When the reaction Hacac* → acac* + H* on Ru/Si-terminated CsCl-type RuSi(110) (Hacac: acetylacetone (enol), acac: acetylacetonate) is calculated with rev-vdW-DF2, the O-H bond length in the transition state (breaking bond) is 1.32 Å, the magnitude of the imaginary frequency at the transition state in the rigid-slab approximation is 873 cm⁻¹, the Bader charge on the adsorbate in the transition state (net) is -0.51 e and the change in forward activation energy on including zero-point energy is -0.21 eV.

We ran HSE06+D3(BJ) on an O vacancy near the interface of amorphous HfO2 on monolayer WS2 (6.1 Å into the amorphous HfO2 from interface 1, at a site bonded to 3 Hf) (remark: one site in one model; one charge is only metastable; includes a wider rearrangement of the stack; not converged with the cell's size; a lower structure may be missing; this method missed its lab check) and found that its Et − EV (+2/+1, ML WS2) is 2.80 eV, its transition level below conduction band of monolayer WS2 (+2/+1) is -0.74 eV, its (+2/+1) charge transition level above the a-HfO2 VBM is 4.11 eV, its depth of the (+2/+1) defect level below the conduction band edge of amorphous HfO2 is 1.45 eV, its Et − EV (+2/0, ML WS2) is 2.77 eV and its transition level below conduction band of monolayer WS2 (+2/0) is -0.70 eV.